Computed values

According to optB86b-vdW, Ni6SiAs (space group P4/mmm) (remark: doubtful: the average over energy may be far from the value at the Fermi level itself, and can even change the other way) has a density of states N(E) averaged over approximately E_F ± 0.2 eV of 0.624 states/eV per atom.
At the DFT (PBEsol) level, TaNb3C2P2 (space group P3m1) shows a density of states N(E) averaged over approximately E_F ± 0.2 eV of 0.331 states/eV per atom, a modulus of rigidity (Hill average) of 153.4 GPa, a polycrystalline Young's modulus (Hill) of 381.0 GPa, a C11 of 399.1 GPa, a C12 of 125.4 GPa and a C13 of 187.8 GPa.
At the LDA+SOC level, zinc-blende SnGe (under an applied pressure of 2 GPa) shows a density of states N(E) averaged over approximately E_F ± 0.2 eV of 0.048 states/eV per atom.
According to r2SCAN meta-GGA, Ta6O (space group C2/m) has a density of states N(E) averaged over approximately E_F ± 0.2 eV of 0.490 states/eV per atom.
According to mBEEF, IrRuCu2Al4 (space group Cmm2) has a density of states N(E) averaged over approximately E_F ± 0.2 eV of 0.317 states/eV per atom.
At the DFT-LDA level, TiSnTe4 (space group P3m1) (-1.5% biaxial strain in the (0001) plane) shows a density of states N(E) averaged over approximately E_F ± 0.2 eV of 0.643 states/eV per atom, a strain energy of 3.361 meV/atom and an average in-plane normal stress (+ tensile, − compressive) of -1.110 GPa.
At the AM05 level, Sn2C (space group I-4m2) shows a density of states N(E) averaged over approximately E_F ± 0.2 eV of 0.349 states/eV per atom.
At the r2SCAN+rVV10 level, W5Mo3 (space group Im-3m) (using the Ta5Mo3 cell parameters) shows a density of states N(E) averaged over approximately E_F ± 0.2 eV of 0.459 states/eV per atom.
At the r2SCAN meta-GGA level, InAl3NSb3 (space group R3m) shows a density of states N(E) averaged over approximately E_F ± 0.2 eV of 0.101 states/eV per atom.
According to WC, SrMgZn2Al2 (space group P-3m1) has a density of states N(E) averaged over approximately E_F ± 0.2 eV of 0.391 states/eV per atom.
At the HSE06 hybrid DFT level, Y2SiS (space group R-3m) shows a density of states N(E) averaged over approximately E_F ± 0.2 eV of 0.183 states/eV per atom, an average electron speed at the Fermi level of 5.555 10⁵ m/s, a modulus of rigidity (Hill average) of 46.33 GPa, a polycrystalline Young's modulus (Hill) of 114.7 GPa, a C11 of 122.4 GPa and a C12 of 44.61 GPa.
According to rSCAN, BaAg2P2 (space group I4/mmm) has a density of states N(E) averaged over approximately E_F ± 0.2 eV of 0.224 states/eV per atom.
According to r2SCAN+SOC, La2Ge2Se (space group R-3m) has a density of states N(E) averaged over approximately E_F ± 0.2 eV of 0.349 states/eV per atom.
According to DFT (PBEsol), YTiB4 (space group Immm) has a density of states N(E) averaged over approximately E_F ± 0.2 eV of 0.248 states/eV per atom, a modulus of rigidity (Hill average) of 202.5 GPa, a polycrystalline Young's modulus (Hill) of 458.6 GPa, a Drude plasma energy ħω_p averaged over directions of 4.840 eV, a mean ρ_0 × λ over crystal directions of 12.73 10⁻¹⁶ Ω m² and a Poisson's ratio from the Hill-averaged bulk and shear moduli of 0.132.
According to DFT (PBEsol), InGaAsSb (space group P3m1) has a density of states N(E) averaged over approximately E_F ± 0.2 eV of 0.119 states/eV per atom.
According to r2SCAN+rVV10, IrGe2 (space group Pnnm) has a density of states N(E) averaged over approximately E_F ± 0.2 eV of 0.363 states/eV per atom.